According to r²SCAN, an O atom (bonded to 3 In and 1 Ga; 3.18 Å from the defect) at interstitial H (charge +1; as a hydroxyl; nearest metals In at 2.6 Å, In at 2.7 Å, In at 2.7 Å, Zn at 2.7 Å and Zn at 3.6 Å) in underdense amorphous InGaZnO₄ of density 5.24 g/cm³ (remark: such values missed their lab check; a learned potential made the glass) has a ¹⁷O C_Q of -2.56 MHz and an asymmetry parameter of the nuclear quadrupole interaction of 0.87.